First-principles data

When Sr$_4$Sn$_2$N in I4$_1$/amd, #141 is calculated with DFT (r2SCAN), the Drude plasma frequency is 1.66 eV, the RMS Fermi velocity is 3.08 ×10⁵ m/s, the ρλ is 59.1 ×10⁻¹⁶ Ω m², the min. plasma freq. is 1.17 eV, the maximum plasma energy ħω_p is 1.85 eV and the ρλ product along the best axis is 47.2 ×10⁻¹⁶ Ω m².